Computed values

Within PBEsol ΔSCF on r²SCAN+rVV10 geometries, a surface Co atom (bonded to 7 Si, and to Zr of the adsorbate; 0.6 Å below the adsorbate-free surface's top heavy atom; one of 3 alike) beside intact adsorbed Zr(NEtMe)4 on clean CoSi2(111) with the surface stacking sequence Si/Co/Si (coverage 0.91 per nm²) (remark: its lab check passed, but had no case like this) is found to have a Co 2p3/2 chemical shift referenced to the substrate's own Co 2p3/2 line of -0.15 eV.
A surface Co atom (bonded to 9 Co, and to C of the adsorbate; 0.1 Å above the adsorbate-free surface's top heavy atom; one of 2 alike) beside intact adsorbed aniline on bare Co(0001) surface (coverage 1.19 per nm²) was studied in PBEsol ΔSCF on r²SCAN+rVV10 geometries (remark: its lab check passed, but had no case like this; about the mean of a spin-split line), where its Co 2p3/2 chemical shift referenced to the substrate's own Co 2p3/2 line equals -0.14 eV.
Within PBEsol ΔSCF on r²SCAN+rVV10 geometries, a Co atom (bonded to 5 C and Co) of intact adsorbed dicobalt hexacarbonyl tert-butylacetylene on Ir(111) slab with a p(2×2) array of O adatoms in threefold fcc positions (¼ monolayer) (coverage 0.98 per nm²) (remark: not checked against measurements; at best metastable, as a reacted form is lower; less sure for a transition metal in a compound) is found to have a core-level Co 2p3/2 binding-energy shift (relative to Co bonded to 5 C and Co in gaseous CCTBA, after adding the adsorbate-free surface's work function) of -1.13 eV.